Calculated properties

CNTaV3 (space group Cm) by optB88-vdW (remark: doubtful: it includes the strain energy of another functional's geometry) → E_f -0.86 eV/atom
AgPtY2 (space group P4/mmm) by PET-OMat-S (machine-learned potential) → average volume per atom 22.8 Å^3/atom
EuGaSiZn2 (space group I4mm) by HISS → wavenumber of the lowest-lying optical phonon at the Brillouin zone centre (negative if imaginary) 92.77 1/cm
AuNi5Sn6 (space group R-3), biaxially strained by -2.25% in the (0001) plane by SevenNet-l3i5 (machine-learned potential) (remark: without LO-TO splitting) → highest-frequency Γ mode without LO–TO splitting 226 1/cm
Ga2O7Si2 (space group C2/m) by DFT-PBEsol → wavenumber of the lowest-lying optical phonon at the Brillouin zone centre (negative if imaginary) 44.42 1/cm, average high-frequency dielectric constant 3.463, isotropically averaged refractive index n(λ → ∞) 1.861
LaYCu2O2Te2 (space group P4mm) by hybrid DFT (HSE06) (remark: without LO-TO splitting) → highest-frequency Γ mode without LO–TO splitting 445 1/cm
Ga2PbBr6 (space group R3), -4.5% biaxial strain in the (0001) plane by HSE06+D3 → theoretical band-gap energy 3.69 eV
Co8PtRh (space group P4/m) by DFT (r2SCAN) → E_f -0.03 eV/atom
Mg2Pd3Sb (space group P-3m1) by r²SCAN+SOC → DOS near E_F (about ±0.2 eV) 0.329 states/eV per atom
BrI5InNa2Sb (space group P1) by DFT-PBEsol → average volume per atom 38.4 Å^3/atom
AlGaMn6N2 (space group Fm-3m) by DFT-PBEsol (remark: without LO-TO splitting) → highest-frequency Γ mode without LO–TO splitting 756 1/cm
InWO4 (space group Cmmm) by mBEEF → DOS near E_F (about ±0.2 eV) 0.189 states/eV per atom